Computed values

compound	case	method	remark	smallest-magnitude principal value of the ⁷³Ge hyperfine tensor [MHz]	intermediate-magnitude principal value of the ⁷³Ge hyperfine tensor [MHz]	germanium-73 hyperfine interaction along the principal axis of strongest coupling [MHz]
Ge	monovacancy neighboring a monovacancy (VGe–VGe), at the measured lattice, charge -1, spin 1/2, about Cs symmetry, nucleus: Ge with 3 Ge at 2.47 to 2.49 Å, 4.39 Å from the atom with the most spin	DFT-HSE06	this charge is never the stable one; may be spin-contaminated; the isotropic part lacks core polarization	113	114	140